(001)-oriented IrGaGe2 surface (space group Cmcm), 11.7 Å film by r²SCAN+SOC => specific surface energy 0.8 J/m²
(11-20)-oriented LaPdAuIn surface (space group R3m), 9.4 Å film by r2SCAN => specific surface energy 1.0 J/m²
(010)-oriented HfTi2Sb surface (space group Cmcm), 10.0 Å film by SevenNet-0 (machine-learned potential) => specific surface energy 1.3 J/m²
KNaCdSnS4 (space group I-4), (100) surface, 10.5 Å film by r²SCAN+rVV10 => specific surface energy 0.5 J/m²
(110)-oriented ZrRuNiIn surface (space group F-43m), 9.0 Å film by BEEF-vdW (remark: doubtful: it includes the strain energy of another functional's geometry) => specific surface energy 1.5 J/m²
Au2Pd3Sn2 (space group C2/m), (001) surface, 13.1 Å film by r2SCAN => specific surface energy 0.9 J/m²
(010)-oriented Co7Ga3 surface (space group C2/m), 6.0 Å film by r2SCAN => specific surface energy 1.9 J/m²
(010)-oriented Na4TlI5 surface (space group Immm), 9.9 Å film by PBEsol+D3 (remark: doubtful: it includes the strain energy of another functional's geometry) => specific surface energy 0.2 J/m²
(010)-oriented PdZn5 surface (space group Cmmm), 5.8 Å film by PET-MAD-S 1.6 (machine-learned potential) => specific surface energy 1.2 J/m²
FrGaS2 (space group C2/c), (100) surface, 10.3 Å film by PET-MAD-S 1.6+D3(BJ) (machine-learned potential) => specific surface energy 0.3 J/m²
TaWGe (space group P-62m), (10-10) surface, 18.3 Å film by r2SCAN => specific surface energy 2.5 J/m²
(110)-oriented BaZrF6 surface (space group Cmme), 12.6 Å film by BEEF-vdW (remark: doubtful: it includes the strain energy of another functional's geometry) => specific surface energy 0.3 J/m²